Computed values

At the r2SCAN level, monoclinic Ca₄Sr₄Ba₃ (space group C2/m) shows a mean net atomic charge of Ba from Bader analysis of 0.39 e, a mean net atomic charge of Sr from Bader analysis of 0.51 e and a mean net atomic charge of Ca from Bader analysis of -0.80 e. According to r2SCAN, Cs2KAl3F12 (space group R-3m) has an absolute value of the nuclear quadrupole coupling constant of potassium of 1.34 MHz, a position of the highest-frequency peak in the potassium NQR spectrum of 0.668 MHz, a Vzz(Al) of -3.04 ×10²¹ V/m², an EFG asymmetry parameter η at the Al site of 0.07, an absolute value of the nuclear quadrupole coupling constant of aluminum of 10.8 MHz and a position of the highest-frequency peak in the aluminum NQR spectrum of 3.23 MHz. According to r2SCAN, tetragonal In₄AuAg₁₅ (space group P4/mmm) has an average interband dielectric loss factor ε″ over the 800–2500 nm band of 34. According to r2SCAN, CaY2 (space group Cmcm) has a N_3d(EF) of Ca in states/(eV·Ca atom) of 0.35 and a N_4d(EF) of Y in states/(eV·Y atom) of 0.72. At the r2SCAN level, tetragonal IrNi₃Y₂Ge₄ (space group P4̄m2) shows a ρλ along the worst axis of 27.3 ×10⁻¹⁶ Ω m². At the r2SCAN level, tetragonal NiMoTiHf (space group P4mm) shows a calculated band gap of 0.00 eV. At the r2SCAN level, NbVPd6 (space group P4/mmm) shows a calculated band gap of 0.00 eV. At the r2SCAN level, tetragonal Al₉Pd₂Mg (space group I4₁/amd) shows an absolute value of the nuclear quadrupole coupling constant of palladium of 15.3 MHz and a position of the highest-frequency peak in the palladium NQR spectrum of 4.06 MHz. At the r2SCAN level, Y2Ni3 (space group Cmce) shows an imaginary part of the dielectric constant due to interband transitions at 0.5 eV of 70, an imaginary part of the dielectric constant due to interband transitions at 0.75 eV of 48, an imaginary part of the dielectric constant due to interband transitions at 1 eV of 40, an imaginary part of the dielectric constant due to interband transitions at 1.25 eV of 32, an imaginary part of the dielectric constant due to interband transitions at 1.5 eV of 30 and an imaginary part of the dielectric constant due to interband transitions at 2 eV of 25. At the r2SCAN+SOC level, monoclinic C₄H₁₂AgNSe₅ (space group Cc) shows a valence-band spin splitting of 16 meV, a conduction-band spin splitting of 0.00 meV and a spin-splitting strength α in the conduction band of 0.06 eV Å. According to r2SCAN, Y2Rh4Pt2B (space group I4/mmm) has a calculated band gap of 0.00 eV. According to r2SCAN, monoclinic ZnCuF₄ (space group C2/c) has an energy separation to the next valence band of the same spin of 0.00 eV. According to r2SCAN, cubic Ga₇Ag (space group Fm3̄m) has an Ag–Ga nearest-neighbor distance of 2.92 Å and a shortest Ga–Ga distance of 2.92 Å. At the r2SCAN level, TaNbAl2 (space group P4/mmm) shows an unscreened Drude plasma energy of 5.57 eV, a minimum unscreened plasma energy over polarizations of 4.84 eV, a position of the lowest plasmon resonance of 16.94 eV, a −ε1/ε2 at 633 nm of 0.36, a percentage of solar radiation absorbed by an opaque slab of 35 % and a T_vis of a 10 nm film of 26 %. According to r2SCAN+U, rhombohedral RhPdCo₂O₆ (space group R3) has a conduction-band density-of-states effective mass of 8.8 mₑ, a conduction-band effective DOS at room temperature of 6.5e+20 cm^-3, an energy difference from the first conduction band to the next with the same spin of 0.08 eV, a separation between the spin-up and spin-down conduction band minima of 0.04 eV, a valence-band hole effective mass of 2.3 mₑ and a density-of-states mass md* for holes of 4.3 mₑ. According to r2SCAN, tetragonal Rh₄Ni₃Si (space group I4/mmm) has a Vzz(Rh) of -0.69 ×10²¹ V/m², an EFG asymmetry parameter η at the Rh site of 0.43, a Vzz(Si) of -0.10 ×10²¹ V/m² and an EFG asymmetry parameter η at the Si site of 0.00.